[ωB97M-V/C-PCM//B3LYP-D4] neutral Si–O bond hydrolysis in Si(OSiH3)2F–OSiH3 (SiO2 cluster model) in water, extra explicit H2O: 3, medium: pure water, mechanism: associative (remark: this method missed its lab check): relative Gibbs energy of the pre-reactive complex (25 °C, separated reactants as zero) = 25.4 kJ mol⁻¹, first transition-state free energy referenced to the reactants at infinite separation (silicon–oxygen bond formation, 25 °C) = 48.7 kJ mol⁻¹, free energy of intermediate 1 (adduct) at 25 °C with respect to the separated reactants = 43.8 kJ mol⁻¹, Gibbs free energy of TS2 (2 H transfers) relative to the separated reactants at 25 °C = 77.3 kJ mol⁻¹, G_rel of intermediate 2 (adduct, 25 °C, reference: reactants at infinite separation) = 71.4 kJ mol⁻¹, Gibbs free energy of the third intermediate (adduct) relative to the separated reactants at 25 °C = 55.5 kJ mol⁻¹
[r2SCAN] polar orthorhombic HfO2 (Pca2_1), fluorine substituting for oxygen complexed with a vacancy on the oxygen sublattice, lowest-energy configuration for each charge state (remark: not checked against measurements): lowest principal value of the force dipole tensor at defect charge q = +1, Fermi level at the top of the valence band (positive when it dilates the crystal) = -6.2 eV, intermediate principal component of the defect elastic dipole in charge state +1, Fermi energy at the valence-band maximum, positive for a defect that expands the host = -3.1 eV, maximum eigenvalue of the elastic dipole tensor Pij for q = +1 and EF = E_VBM (positive = expansive) = 2.2 eV
[optB86b-vdW on r2SCAN geometries] NiSi (Pnma), dissolved Ru, chemical potentials bounded by the elemental phases or spontaneous vacancy formation, competing compounds not considered (remark: not checked against measurements): equilibrium interstitial diffusion activation energy Q in the Ni-rich limit, measured from its lowest-energy site = 3.53 eV, equilibrium interstitial diffusion activation energy Q in the Si-rich limit, measured from its lowest-energy site = 4.51 eV
[rev-vdW-DF2] otherwise H-covered Si(110), band of the Si-H stretch of SiH bonded to two Cl and Si (one mode per cell) at the reacting site after the step SiHCl3(g) → SiHCl2* + Cl* (at two bonded surface atoms (bare Si and bare Si)), 1.3 nm² cell (remark: the product may have lower forms): harmonic frequency = 2180 cm-1
[LAK on r2SCAN geometries] amorphous In-Ga-Zn oxide (In:Ga:Zn = 3:1:2), In atom (bonded to 6 O; 3.68 Å from the defect) at an O vacancy (charge +2; the missing O was bonded to 1 In, 2 Ga and 1 Zn; nearest metals Zn at 2.0 Å, In at 2.1 Å, Ga at 2.2 Å, Ga at 2.3 Å and In at 3.7 Å) (remark: such values missed their lab check, which had only other elements; a learned potential made the glass; includes a lasting rearrangement of the glass): quadrupole coupling constant C_Q of ¹¹⁵In = 192 MHz
[ωB97M-V/C-PCM//B3LYP-D4] Si–O bond scission in aqueous Si(OH)F2-OSi(OH)3, a molecular model of SiO2, by H2O with the aid of H3PO4, 3 additional explicit water molecules, 1 M etchant, associative mechanism (remark: this method missed its lab check): relative Gibbs energy of the pre-reactive complex (25 °C, separated reactants as zero) = 11.8 kJ mol⁻¹, first transition-state free energy referenced to the reactants at infinite separation (silicon–oxygen bond formation, 25 °C) = 30.7 kJ mol⁻¹, free energy of intermediate 1 (adduct) at 25 °C with respect to the separated reactants = 15.4 kJ mol⁻¹, ΔG(separated reactants → TS2) at 25 °C (H transfer) = 39.6 kJ mol⁻¹, G_rel of intermediate 2 (adduct, 25 °C, reference: reactants at infinite separation) = 39.9 kJ mol⁻¹, Gibbs free energy of the third intermediate (adduct) relative to the separated reactants at 25 °C = 56.9 kJ mol⁻¹
[rev-vdW-DF2] Ru(0001) with no preadsorbed species, band of the bend of CH bonded to two C and Ru (mixed with the skeletal bend at CH bonded to two C and Ru; the 5th highest in wavenumber of 7 such; one mode per cell) at the reacting site after the step aniline → NHPh* + H* (aniline dissociates at a bond to H), cell covering 1.0 square nanometres (remark: such values missed their lab check in r2SCAN+rVV10; the product may have lower forms): harmonic frequency = 960 cm-1
[TASK on r2SCAN geometries] ZnO (P6_3mc), inversion domain boundary of the type IDB* on (10-10), periodic images 31 Å apart (remark: not checked against measurements; a shift away from the gap comes only from the repetition): calculated bandgap narrowing = 0.011 eV, valence band maximum relative to that of the perfect crystal = 0.026 eV, conduction band minimum relative to that of the pristine bulk = 0.015 eV
[ωB97M-V/SMD//B3LYP-D4] the aqueous reaction HCl + GeH3(OH) → H2O + GeH3Cl, undissociated molecules at 1 mol/L in pure water, no explicit solvent (remark: checked against only a few measurements): ΔG_rxn at 25 °C = -49.6 kJ mol⁻¹, electronic energy of reaction = -64.1 kJ mol⁻¹
[ωB97M-V/SMD//B3LYP-D4 with 12 explicit outer waters and a learned potential's vibrations] the aqueous conversion of [Fe(C3H4N2)(OH)(H2O)4]⁺ (octahedral, quintet, ligand bound by 1 ring N, protonated at ring N) to [Fe(C3H4N2)(OH)(H2O)3]⁺ (trigonal bipyramidal, quintet, ligand bound by 1 ring N, protonated at ring N), balanced by liquid water; ligand, in any protonation state: imidazole (remark: not checked against measurements; unsure by about 10 kJ/mol): ΔG⦵ at 25 °C = 9.0 kJ mol⁻¹
[r2SCAN] an extra Cu atom in densified amorphous SiO2, charge +1, mean over cells (remark: the glass is a bond-switching model): Bader charge of copper (Cu) at the beginning of the diffusion hop = 0.74 e, total magnetic moment in the initial state of migration = 0 Bohr magnetons, shortest interatomic distance to Cu in the initial state of migration = 1.91 Å, deformation energy of the glass, initial site of the hop = 0.53 eV
[B3LYP-D4/C-PCM] the intermediate in the aqueous cleavage of the Si-O bond of Si(OSiH3)2(OH)-OSiH3 (a cluster model of SiO2) by HO2⁻ (keeping its O-O bond), 3 further explicit waters, etchant at 1 mol/L, associative path; at this point: adduct: Si–O distance to the leaving group = 1.673 Å
[HSE06] 4H-SiC, gold substituting for silicon, lattice site of multiplicity 2 and Wyckoff letter b, bonded to 4 C, bond lengths averaging 1.89 Å (remark: spin-orbit coupling matters here, and is left out; less sure for a partly filled d or f shell; the host's gap may be too narrow): (3-/2-) defect level above the top of the valence band = 2.62 eV, (3-/2-) defect level below the bottom of the conduction band = 0.52 eV
[r2SCAN+rVV10] AlMe2Cl adsorbed on amorphous Si3N4 with 4.3 NH2 and 4.3 NH per nm², intact molecule, surface coverage 0.86 nm^-2 (remark: one small patch, and a learned potential made the glass; the surface is metastable, as it has a lower form): E_def,surf = 0.50 eV, deformation energy of the adsorbate = 0.57 eV, interaction energy between the deformed adsorbate and the deformed surface = -3.05 eV, nonlocal dispersion component of E_ads = -0.35 eV
[LC-ωPBE-D3(BJ)/SMD//B3LYP-D4] Si–Si bond cleavage by aqueous HF2⁻ at the (111)-like SiF-Si corner site of the H-terminated Si10 cage cluster, 3 additional explicit water molecules, 1 M etchant, associative mechanism (remark: this method missed its lab check; the change with temperature is unreliable): log10 k (Eyring, per bond, k in s⁻¹, 80 °C, 1 M etchant) = -4.1
[rev-vdW-DF2] TiNF3 on N/Ti-terminated TiN(100): smallest bond length between Ti of the adsorbate and N of the surface = 1.95 Å, nearest-neighbour distance from adsorbate Ti to surface Ti = 2.75 Å, smallest bond length between F of the adsorbate and Ti of the surface = 2.01 Å, smallest bond length between N of the adsorbate and Ti of the surface = 1.83 Å, length of the longest Ti-F bond within the adsorbed species = 2.12 Å, length of the Ti–N bond in the adsorbed state = 1.77 Å
[r2SCAN + Boltzmann transport with a constant relaxation time] Ta2B (I4/mcm), r2SCAN structure (remark: this method missed its lab check on Hall coefficients for a constant mean free path; the lattice has imaginary phonons at 295 K in one or more functionals; so anisotropic that a polycrystal's value can lie far from the mean): ordinary low-field Hall coefficient RH for B ∥ a at 295 K (negative for electrons) = -1.30 ×10⁻¹⁰ m³/C, low-field ordinary Hall coeff. (295 K, B ∥ c, n-type negative) = 1.10 ×10⁻¹⁰ m³/C, ordinary RH at 295 K (low-field limit, directional average, negative if electron-like) = -0.500 ×10⁻¹⁰ m³/C
[DD-RSH-CAM] h-BN (P6_3/mmc), interstitial tungsten atom: d_min(W–N), q = +3 = 2.24 Å, d_min(W–N), q = +2 = 2.25 Å, d_min(W–N), q = +1 = 2.26 Å, d_min(W–N), q = 0 = 2.28 Å, d_min(W–B), q = -1 = 2.22 Å
[PBE0-D3(BJ)] gas-phase reaction ZnH(OiPr) → ZnH(OH) + propene: size of the imaginary frequency along the reaction coordinate at the transition state = 1818 cm-1, breaking C-H bond length in the transition state = 1.439 Å, breaking O-C bond length in the transition state = 1.815 Å, forming O-H bond length in the transition state = 1.206 Å
[r2SCAN] non-crystalline InGaZnO4, Zn atom (bonded to 4 O; 3.76 Å from the defect) at an O vacancy holding one H (charge -1; as H on metal; the missing O was bonded to 3 In and 1 Ga; nearest metals Ga at 2.0 Å, Ga at 2.2 Å, In at 2.3 Å, In at 2.3 Å and In at 2.9 Å) (remark: such values missed their lab check; a learned potential made the glass; metals trap two of the electrons, and in HSE06 such forms are almost never as stable as charge +1; includes a lasting rearrangement of the glass): ⁶⁷Zn quadrupolar coupling constant C_Q = -10.8 MHz, asymmetry parameter η of the electric field gradient tensor = 0.68
[B2GP-PLYP-D3(BJ)//ωB97X-D3(BJ)] gas-phase dissociative electron attachment e⁻ + Si(SiMe3)Cl3 → SiCl3 + SiMe3⁻ (remark: not checked against measurements): 0 K thermochemical threshold energy = 2.80 eV
[r2SCAN+rVV10] organosilicate glass (SiCOH) with CH3/Si = 1/3 (Si30C10O55H30 model), reaction Si-O + HF → Si-F + H-O of one molecule with one Si-O bond, product of attack on a representative 1.62 Å Si–O bond, attacked Si initially coordinated by 4 O, leaving O by 2 Si at 132° to that bond (remark: the glass is a bond-switching model): Bader atomic charge Q of the attacked silicon centre = 3.28 e, net Bader charge on the departing O = -1.47 e, partial charge (Bader) on the molecule's F = -0.84 e, Bader charge q(H) of the transferred atom = 0.67 e
[B2GP-PLYP-D3(BJ)//ωB97X-D3(BJ)] gaseous FeH(CO)2⁺, triplet, cation of: dicarbonylhydridoiron (remark: a ground state's spin is unsure; spin-contaminated; a structure keeps a stray imaginary mode): Eel(quintet) − Eel(triplet) = 0.24 eV
[ωB97M-V//ωB97X-D3(BJ)] gas-phase ion-pair formation e⁻ + La(iPrCp)3 → La(iPrCp)2⁺ (rearranged) + iPrCp⁻ + e⁻ (remark: not checked against measurements): 0 K thermochemical threshold energy = 6.81 eV
[r2SCAN] interstitial H in amorphous In2O3, charge -1, with H bonded to In at 1.86 Å, In at 1.87 Å, and 2.40 Å from the nearest O (remark: a learned potential made the glass; this method's wavenumbers just missed their lab check): frequency of the highest harmonic H mode = 1692 cm-1, Bader atomic charge of H = -0.46 e
[r2SCAN+rVV10] glassy Si4O5N2, one HCl molecule, energetically preferred site in one glass model, centered 3.14 Å from the nearest atom of the unperturbed network, closest approach H–O at 1.89 Å (remark: not checked against measurements; a learned potential made the glass; for the intact gas, which may also react with the glass): solution energy (relative to the free gas, negative if bound) = -0.48 eV, zero-point energy correction to the solution energy = 0.05 eV
[r2SCAN] Cu (Fm-3m), free-standing 0.83 nm thick (111) film, 4 atomic layers, 300 K, current along [10-1] (remark: not checked against measurements): ballistic conductance per unit width at E − EF = -0.2 eV = 12.9 G₀/nm, ballistic conductance per unit width at E − EF = -0.1 eV = 13.0 G₀/nm, ballistic conductance per unit width at E − EF = +0.1 eV = 13.2 G₀/nm, ballistic conductance per unit width at E − EF = +0.2 eV = 13.4 G₀/nm
[CCSD(T)//ωB97X-D3(BJ)] cleavage of the MoHCl3–Cl bond in gas-phase MoHCl4 (remark: not checked against measurements): ΔE_diss(0 K) = 2.28 eV
[B2GP-PLYP-D3(BJ)//ωB97X-D3(BJ)] electron-impact cracking of Hf(SiH3)Cl3 gas to HfCl3⁺ + SiH3 + 2e⁻ (remark: not checked against measurements): 0 K thermochemical threshold energy = 10.46 eV
[rev-vdW-DF2] F* on Ir(211) with 5.5 pre-adsorbed H* per nm², 1.09 nm² of surface per periodic cell: smallest bond length between F of the adsorbate and Ir of the surface = 2.13 Å
[r2SCAN] Mo2N (I4_1/amd), free-standing 0.37 nm thick (101) film, 6 atomic layers thick, Mo outermost and Mo/N second on each side, 0.94 Å apart before relaxation, current in the [010] direction at 300 K (remark: not checked against measurements; magnetic here, unlike the bulk, perhaps spuriously): ballistic conductance per unit width at E − EF = -0.2 eV = 3.27 G₀/nm, ballistic conductance per unit width at E − EF = -0.1 eV = 3.00 G₀/nm, ballistic conductance per unit width at E − EF = +0.1 eV = 3.11 G₀/nm, ballistic conductance per unit width at E − EF = +0.2 eV = 2.70 G₀/nm
[ωB97M-V//ωB97X-D3(BJ)] gaseous iPr-amd, name: the neutral radical of the N,N'-diisopropylacetamidinato ligand (remark: not checked against measurements): VIE = 8.68 eV, ionization energy (adiabatic, cation rearranged) = 5.51 eV, vertical EA = 1.73 eV, VDE of the anion = 2.02 eV